Computed values

RPBE//rev-vdW-DF2 predicts that the reaction Rh(EtCp)(CO)2* → Rh(cyclo[C(CHCH3)CHCHCHCH])(CO)2* + H* on Rh(111) precovered with 5.7 NH per nm² (1.57 nm² cell) has an activation energy (E$_{a}$) relative to the adsorbed reactant state of 1.18 eV, an E$_{TS}$ − E(gas-phase reactant) of 1.03 eV and a transition-state energy relative to that on the clean surface, both referenced to the gas phase of 1.55 eV.
r²SCAN+rVV10//rev-vdW-DF2 gives N-precovered Ir(111) (5.8 × 10¹⁴ N cm⁻²): H$_{2}$* → 2 H* (1.03 nm² cell) (remark: the same calculation in rev-vdW-DF2 missed its lab check on clean surfaces' barriers; a stray imaginary mode, so a lower structure may lie near; the saddle is mainly another motion than the bond's breaking; the top lies below the separated reactants or products) an activation energy (E$_{a}$) relative to the adsorbed reactant state of -0.02 eV.